DFT results

According to r2SCAN, NpB2 (P6/mmm) has a density of 12.37 g/cm³, an energy above competing phases of -57 meV/atom, a cohesive energy of 6.13 eV/atom and a states at Fermi level of 0.59 per eV per atom. In experiments on it, the density is 12.47 g/cm³ (hexagonal, theoretical density from lattice).

According to r2SCAN, LiBePO4 (lithium beryllium phosphate) (I-4, No. 82) has a density of 2.70 g/cm³, an energy above competing phases of 12 meV/atom and a cohesive energy of 5.56 eV/atom.

At the r2SCAN level, CoAsS (cobalt sulfarsenide) (Pmn21, No. 31) shows a density of 6.25 g/cm³, an energy above competing phases of -65 meV/atom and a cohesive energy of 4.00 eV/atom. In experiments on CoAsS (cobaltite, Pca21), the density is 6.3 g/cm³.

According to rev-vdW-DF2, GeSiF8 (P-43m, No. 215) has a density of 2.55 g/cm³.

At the r2SCAN level, Hf2N2Te (I4/mmm, No. 139) shows a density of 9.92 g/cm³, an energy above competing phases of 89 meV/atom and a cohesive energy of 6.46 eV/atom.

At the r2SCAN level, Li3SCl (R3m, No. 160) shows a density of 1.68 g/cm³, an energy above competing phases of 25 meV/atom and a cohesive energy of 3.51 eV/atom.

According to r2SCAN, Na6Si2O7 (C2) has a density of 2.32 g/cm³, an energy above competing phases of 74 meV/atom and a cohesive energy of 4.69 eV/atom.

According to r2SCAN, PbZnF6 (R-3) has a density of 5.81 g/cm³, an energy above competing phases of -32 meV/atom and a cohesive energy of 3.49 eV/atom.

According to r2SCAN, Li2Co3 (P4/nmm) has a density of 4.65 g/cm³, an energy above competing phases of 85 meV/atom, a cohesive energy of 3.38 eV/atom and a states at Fermi level of 0.66 per eV per atom.

According to r²SCAN+rVV10, pyrite-type manganese diselenide (Pa-3, No. 205) has a density of 5.48 g/cm³ and a cohesive energy of 3.59 eV/atom.

At the PBE level, Rb3P (rubidium phosphide) (P63/mmc, No. 194) shows a density of 2.83 g/cm³, a cohesive energy of 1.60 eV/atom and a states at Fermi level of 0.05 per eV per atom.

At the r2SCAN level, HfTiO4 (I41/amd) shows a density of 6.62 g/cm³, an energy above competing phases of 108 meV/atom and a cohesive energy of 7.19 eV/atom. When HfTiO4 (Pbcn) is measured, the density is 7.21 g/cm³.

According to PBE+D3, Li2CuO2 (lithium cuprate) (Immm, No. 71) has a density of 3.78 g/cm³. Experiment gives it a density of 3.68 g/cm³ (single crystal, X-ray diffraction).

At the r²SCAN+rVV10 level, stannite CuZn2InS4 (I-42m) shows a density of 4.51 g/cm³, an energy above competing phases of 5 meV/atom and a cohesive energy of 3.60 eV/atom.

At the r2SCAN level, BaGaPbH (P3m1, No. 156) shows a density of 6.83 g/cm³, an energy above competing phases of 25 meV/atom and a states at Fermi level of 0.00 per eV per atom.

At the PBE level, TmNiGe2 (Immm, No. 71) shows a density of 8.87 g/cm³, an energy above competing phases of -31 meV/atom and a states at Fermi level of 0.38 per eV per atom.